Computed values

We ran PBEsol ΔSCF on r2SCAN+rVV10 geometries on a C atom (bonded to 2 H, O and C) of intact adsorbed SiMe3(OEt) on clean Mo(110) surface (coverage 0.89 per nm²) (remark: not checked against measurements) and found that its core-level C 1s binding-energy shift (relative to C bonded to 2 H, O and C in gaseous SiMe3(OEt), after adding the adsorbate-free surface's work function) is -0.80 eV.